Simulation summary

1. double perovskite WNiCa2O6, (0 1 0)-oriented surface, 8.3 Å thick film: vdW-DF-cx (remark: doubtful: it includes the strain energy of another functional's geometry) surface energy 1.6 J/m2
2. Ni2PdPtFe6 (P4mm): MVS density of states within about 0.4 eV of the Fermi level 0.704 states/eV per atom, spin polarisation near the Fermi level -63.57 %, largest spin moment on one atom 3.116 μB
3. BiIn2LaSe4 (P2/m): rSCAN (remark: doubtful: it includes the strain energy of another functional's geometry) formation energy -1.0 eV/atom
4. ordered Al0.25In0.75N (Pm-3m): rSCAN volume 12 Å³/atom
5. PdRh2Si2 (P4/mbm), (1 0 1)-oriented surface, 10.3 Å thick film: r2SCAN density of states within about 0.2 eV of the Fermi level 0.428 states/eV per atom
6. NbSr2O4 (I4/mmm), (1 0 0)-oriented surface, 6.0 Å thick film: PBEsol+DMFT largest lasting moment of a d shell in the paramagnet 0.516 μB, largest instantaneous moment of a d shell 1.516 μB, mass enhancement of the quasiparticles 1.459
7. TaNb2WMo4 (P2/m): PET-OMat-S (machine-learned potential) formation energy -0.1 eV/atom
8. SnLaMg2Ge (I4mm), (1 0 0)-oriented surface, 8.8 Å thick film: HSE06 work function 3.7 eV